At the r2SCAN level, P-4m2 InAlP$_{2}$ doped with 6.8×10^20 cm^-3 C on P sites (3.12% substitution) (ordered alloy, periodic array of neutral dopants, at the undoped r2SCAN lattice, no spin-orbit coupling) (remark: the same calculation in HSE06 missed its lab check) shows a calculated energy gap change of the dopant-free host with an equal number of holes in a homogeneous neutralizing background of 0.028 eV, a conductivity effective mass of the undoped host with an equal hole concentration in jellium of 0.666 m_e and an unscreened intraband plasma energy ħω_p of the undoped host cell charged with an equal number of holes in jellium of 1.19 eV.

At the PBE0-D3(BJ)/SMD//B3LYP-D4 level, the aqueous cleavage of the Si-Ge bond of SiH3-GeH3 (a cluster model of SiGe) by F⁻ with NH4⁺ (3 further explicit waters, etchant at 1 mol/L, its parts already together, associative path) (remark: this method missed its lab check; ωB97M-V's barriers for Ge and SiGe are far above those from measured etch rates) shows a free energy of activation ΔG$_{act}$ (25 °C, max. rise from reactants or any prior minimum) of 80.2 kJ/mol and a lg(k/s⁻¹) per bond from Eyring theory at 25 °C and c(preassociated etchant) = 1 mol/L of -1.3.

According to PBEsol ΔSCF on r²SCAN+rVV10 geometries, a surface O atom (bonded to 2 Hf, and to Hf of the adsorbate; 0.1 Å below the adsorbate-free surface's top heavy atom) beside intact adsorbed HfCp(NMe2)3 on fluorinated (001) surface of monoclinic HfO$_{2}$ with a bridging F coverage of 7.6 nm⁻² (coverage 0.95 per nm²) (remark: its lab check passed, but had no case like this; one of several forms of this termination; the surface is metastable, as it has a lower form) has an E$_{B}$(O 1s) (adsorbate-free surface E$_{vac}$ = 0, calibrated to one experimental line) of 536.13 eV and a ΔBE(O 1s) vs. the substrate peak of -0.38 eV.

According to DD-RSH-CAM, a Gd atom occupying a Ga lattice site (Gd$_{Ga}$) in monoclinic GaAl$_{7}$N$_{8}$ (space group Cm, No. 8) (an ordered alloy) (remark: 4f levels left out) has a transition level ε(1+/0) measured from the VBM of 0.86 eV and a transition level ε(1+/0) measured down from the CBM of 5.12 eV.

According to HSE06, (CH$_{2}$)_N in free-standing monolayer h-BN (remark: the same atoms are lower as another defect; such sites, shapes and spins missed their lab check) has a net spin polarization N_↑ − N_↓ in the +1 charge state of 0.0 μB, a net spin polarization N_↑ − N_↓ in the 0 charge state of 1 μB and a net spin polarization N_↑ − N_↓ in the -1 charge state of 0.0 μB.

At the ωB97X-D3(BJ) level, the reactant complex of the gas-phase ligand exchange TiH3F + BH3 → TiH4 + BH2F (singlet) shows a ΔS(298 K, 1 bar) relative to separated reactants of -142.4 J/(mol K), a Ti–B bond length (additional bond between the reactants) of 2.12 Å, a Mayer bond index of the additional Ti–B bond joining the two reactants of 0.61, a Ti–H bond length (additional bond between the reactants) of 1.93 Å, a Mayer bond index of the additional Ti–H bond joining the two reactants of 0.29 and a H–B bond length (additional bond between the reactants) of 1.25 Å.

According to RPBE on rescaled r²SCAN geometries, a substrate-free layer, 0.68 nm thick, parallel to the (112) plane of tetragonal NbAs (space group I4$_{1}$md, No. 109) (6 atomic layers, unlike faces with the top one Nb-terminated, with 3.2 N atoms/nm² adsorbed in an ordered layer on the top face) (remark: functionals differ widely on its moments) has a DOS(E$_{F}$) normalised by the number of atoms in the conductor of 0.807 states/(eV atom).

At the PBEsol at r²SCAN's lattice level, the vacancy–N complex (v$_{O}$–N$_{O}$) in cubic Cu$_{2}$O (space group Pn$\bar{3}$m, No. 224) (charge -1, Cs but nearly C3v symmetry) (remark: the structure may be metastable in r2SCAN) shows an average distance between the defect N atom and 4 neighboring Cu atoms of 1.803 Å.

According to r2SCAN, wz-GaN:Be,Ge with 8.33% Be and 8.33% Ge as percentages of all cation sites (stress-free, one quasi-random Ga40Be4Ge4N48 cell, lowest unconstrained path found for polarization reversal in 48 formula units) (remark: not checked against measurements) has a barrier height for polarization switching of 104.6 meV per formula unit.

At the r2SCAN level, an O atom (bonded to 1 In and 2 Ga at 1.82 to 2.20 Å) in amorphous oxide with a metal composition of In:Ga:Zn = 1:2:1 (defect-free, quenched sample 7) (remark: such values missed their lab check; a learned potential made the glass) shows a ¹⁷O quadrupole coupling constant (C_Q) of 5.64 MHz and an asymmetry parameter η of the electric field gradient tensor of 0.29.

At the detailed balance with unit sticking on r²SCAN+rVV10//rev-vdW-DF2 level, Si(CH$_{3}$)$_{3}$(N(C(CH$_{3}$)(NCH$_{3}$))(CH$_{3}$))* on Ni(111) (remark: the same calculation in rev-vdW-DF2 missed its lab check on binding energies) shows a log₁₀ of the desorption rate coefficient in s⁻¹ at 200 °C of 2.0, a log₁₀ of the desorption rate coefficient in s⁻¹ at 300 °C of 5.4 and a log₁₀ of the desorption rate coefficient in s⁻¹ at 400 °C of 7.8.

According to rev-vdW-DF2, the reaction NiCp(NO)* → Ni(Cp)* + NO* on Ni-terminated δ-Ni2Si(100) (axes b < a < c) precovered with 5.7 CH3 per nm² (1.05 nm² cell) (remark: the layer rearranges into a higher form than its reference, and a lower one may exist; DFT didn't follow the whole path) has a stretched Ni-N bond length in the TS geometry (bond breaking) of 2.51 Å, a modulus of the imaginary harmonic frequency of the transition structure on a rigid slab of 94 cm-1, a q$_{Bader}$(ads) at the TS of -0.37 e and a zero-point energy correction to the forward activation energy of -0.03 eV.

According to r²SCAN+rVV10, a tetragonal P4mm PbTiO$_{3}$(001) ferroelectric capacitor with Cu(001) electrodes under short-circuit boundary conditions (16 cation planes thick, ending in TiO2 below and PbO above, fcc Cu strained to fit the film, abrupt single-domain model, polarized toward the top interface, reached by spontaneous reversal from the opposite polarity, planes counted from the interface that the polarization points away from) (remark: not checked against measurements; the electrode is strained by up to 8.7%) has a polar cation–anion offset (out of plane, cation plane no. 13) of 0.29 Å, a polar cation–anion offset (out of plane, cation plane no. 14) of 0.39 Å, a polar cation–anion offset (out of plane, cation plane no. 15) of 0.30 Å and a polar cation–anion offset (out of plane, cation plane no. 16) of 0.36 Å.

At the rev-vdW-DF2 level, the band of the antisymmetric Pt-C stretch of CH3 bonded to Pt (2 modes per cell) at the reacting site after the step Pt(MeCp)Me3 → C9H15Pt* + H* (Pt(MeCp)Me3 dissociates at a C-H bond of the ring's methyl) on bare Ru(0001) (1.0 nm² cell) (remark: such values missed their lab check in r2SCAN+rVV10; the product may have lower forms) shows an intensity-weighted band center in the harmonic approximation of 543 cm-1.

At the HSE06 level, a Fe interstitial (Fe$_{i}$) in zircon-type HfSiO$_{4}$ (in the lowest form on its migration path) (remark: not checked against measurements) shows an Ω$_{rel}$ for q = +3 with E$_{F}$ at the valence-band maximum of 12.3 Å³ and a relaxation volume in charge state +3 with the Fermi level at the conduction band minimum of 24.1 Å³.

At the r2SCAN level, the vacancy–N complex (v$_{Al}$–N$_{O}$) in rhombohedral LaAlO$_{3}$ (charge +2, C1 symmetry, local vibrational mode: the highest of 3 found about its light atoms) (remark: its lab check passed, but had no case like this) shows a harmonic ¹⁴N → ¹⁵N isotope shift for the defect N atom of -21.4 cm-1.